Calculated properties

La on Hf's site next to Y on Hf's site in HfSiO4 in I41/amd (charge 0, spin 1, about C1 symmetry, nucleus: O with 1 Si at 1.66 Å and 2 Hf at 2.18 to 2.29 Å, 2.26 Å from the atom with the most spin) was studied in r²SCAN on HSE06 geometries (remark: the defect's images may have set the spin's place), where its ¹⁷O CQ equals 3.73 MHz and its integrated spin magnetization in the atom's Voronoi volume equals 0.317 electrons.
Mg on Hf's site in HfO2 in Pca21 (charge -1, spin 1/2, about C1 symmetry, nucleus: O with 2 Hf at 1.99 to 2.07 Å and 1 Mg at 2.15 Å, 2.67 Å from the atom with the most spin) was studied in r²SCAN on HSE06 geometries (remark: this charge is never the stable one; the electron may be partly the host's own), where its ¹⁷O CQ equals -0.82 MHz and its integrated spin magnetization in the atom's Voronoi volume equals 0.059 electrons.
Zr on Mg's site in MgO in Fm-3m (charge 0, spin 1, about D4h symmetry, nucleus: O with 6 Mg at 2.08 to 2.12 Å, 4.73 Å from the atom with the most spin, mean of 8 alike) was studied in r²SCAN on HSE06 geometries, where its ¹⁷O CQ equals 0.31 MHz and its integrated spin magnetization in the atom's Voronoi volume equals 0.001 electrons.
The C_{Al}-Ga_{Al} complex in α-alumina (charge +3, spin 1, about C1 symmetry, nucleus: O with 4 Al at 1.87 to 2.07 Å, 2.44 Å from the atom with the most spin) was studied in PBEsol on HSE06 geometries (remark: the sign means little, as η is near 1), where its ¹⁷O CQ equals 1.23 MHz.
Within r²SCAN on HSE06 geometries, the V_{O}-V_{Si} complex in zircon (ZrSiO4) (charge -1, spin 1/2, about C1 symmetry, nucleus: O with 1 Si at 1.62 Å and 2 Zr at 2.27 to 2.28 Å, 2.23 Å from the atom with the most spin) (remark: this charge is never the stable one) is found to have a ¹⁷O CQ of -3.81 MHz and an integrated spin magnetization in the atom's Voronoi volume of 0.088 electrons.
The Li_{Ga}-Sn_{Ga} complex in monoclinic gallium oxide (charge 0, spin 1/2, on the Ga site with 6 O at a mean 2.00 Å and the Ga site with 6 O at a mean 2.00 Å, about C1 symmetry, nucleus: O with 3 Ga at 1.84 to 1.96 Å, 2.98 Å from the atom with the most spin) was studied in r²SCAN on HSE06 geometries, where its ¹⁷O CQ equals 4.30 MHz and its integrated spin magnetization in the atom's Voronoi volume equals 0.042 electrons.
The N_{O}-Sr_{Hf} complex in ordered Hf0.5Zr0.5O2 in Pc (polar orthorhombic phase, Hf and Zr in alternate (001) planes, charge 0, spin 1/2, on the O site with 2 Hf and 1 Zr at a mean 2.11 Å, about C1 symmetry, nucleus: O with 2 Zr at 2.06 to 2.18 Å and 1 Hf at 2.13 Å, 2.68 Å from the atom with the most spin) was studied in r²SCAN on HSE06 geometries, where its ¹⁷O CQ equals 2.15 MHz and its integrated spin magnetization in the atom's Voronoi volume equals 0.031 electrons.
The Sc_{Zr}-Ti_{Zr} complex in monoclinic zirconia (charge 0, spin 1/2, about C1 symmetry, nucleus: O with 3 Zr at 2.06 to 2.23 Å, 2.59 Å from the atom with the most spin) was studied in r²SCAN on HSE06 geometries (remark: a lower, rearranged state exists), where its ¹⁷O CQ equals -2.20 MHz and its integrated spin magnetization in the atom's Voronoi volume equals 0.114 electrons.
Within r²SCAN on HSE06 geometries, Hf on Si's site next to N on O's site in alpha-quartz SiO2 in P3221 (charge +2, spin 1/2, about C1 symmetry, nucleus: O with 2 Si at 1.58 to 1.64 Å, 2.76 Å from the atom with the most spin) is found to have a ¹⁷O CQ of -5.13 MHz and an integrated spin magnetization in the atom's Voronoi volume of 0.024 electrons.
Within r²SCAN on HSE06 geometries, Bi on Sn's site in rutile SnO2 in P42/mnm (charge 0, spin 1/2, about D2h symmetry, nucleus: O with 2 Sn at 2.04 Å and 1 Bi at 2.16 Å, 2.16 Å from the atom with the most spin, mean of 2 alike) is found to have a ¹⁷O CQ of 6.38 MHz and an integrated spin magnetization in the atom's Voronoi volume of 0.087 electrons.
Within r²SCAN on HSE06 geometries, the Mg_{In}-F_{i} complex in cubic indium oxide (charge -1, spin 1/2, on the In site with 6 O at a mean 2.18 Å, about C1 symmetry, nucleus: O with 3 In at 2.12 to 2.18 Å and 1 Mg at 2.19 Å, 2.61 Å from the atom with the most spin) (remark: a lower, rearranged state exists) is found to have a ¹⁷O CQ of 1.37 MHz and an integrated spin magnetization in the atom's Voronoi volume of 0.093 electrons.
A Mo_{Ti} center in rutile titanium dioxide (charge -1, spin 3/2, about D2h symmetry, nucleus: O with 2 Ti at 1.91 Å and 1 Mo at 2.05 Å, 2.05 Å from the atom with the most spin, mean of 2 alike) was studied in r²SCAN on HSE06 geometries, where its ¹⁷O CQ equals -1.49 MHz and its integrated spin magnetization in the atom's Voronoi volume equals 0.046 electrons.
Within r²SCAN on HSE06 geometries, a vanadium substitutional on lanthanum in A-lanthanum oxide (charge +1, spin 1/2, about Cs symmetry, nucleus: O with 1 V at 1.83 Å and 3 La at 2.41 Å, 1.83 Å from the atom with the most spin) is found to have a ¹⁷O CQ of -2.52 MHz and an integrated spin magnetization in the atom's Voronoi volume of 0.040 electrons.
Within r²SCAN on HSE06 geometries, a Fe_{Ge} center in argutite (germanium dioxide) (charge 0, spin 1, about D2h symmetry, nucleus: O with 3 Ge at 1.87 to 1.91 Å, 3.35 Å from the atom with the most spin, mean of 4 alike) is found to have a ¹⁷O CQ of 7.89 MHz and an integrated spin magnetization in the atom's Voronoi volume of 0.001 electrons.